{"compound": "polar orthorhombic (Pca21) Hf0.5Zr0.5O2 with Lu on 6.25% of the cation sites and compensating vacancies on 1.56% of the O sites", "system": "stress-free, one quasi-random Hf15Zr15Lu2O63 cell, single domain, axis 1 the long one and 3 along the polarization as counted from fluorite", "method": "DFT-LDA", "remark": "not checked against measurements", "elastic stiffness C11 [GPa]": 398, "elastic stiffness C22 [GPa]": 393, "elastic stiffness C33 [GPa]": 385, "elastic stiffness C23 [GPa]": 136, "elastic stiffness C13 [GPa]": 134, "elastic stiffness C12 [GPa]": 167}
{"compound": "dehydrated a-SiO₂ surface carrying free OH groups (1.4 per nm²) alongside strained, exposed Si atoms", "system": "C atom (bonded to 2 H and 2 C; C-C 1.52 to 1.53 Å) of intact adsorbed BuOH, surface coverage 0.69 nm⁻²", "method": "PBEsol ΔSCF on r2SCAN+rVV10 geometries", "remark": "not checked against measurements; one small patch, and a learned potential made the glass; the surface is metastable, as it has a lower form", "core-level C 1s binding-energy shift (relative to C bonded to 2 H and 2 C in gaseous BuOH, 1.52 and 1.52 Å from its heavy neighbours) [eV]": 0.29}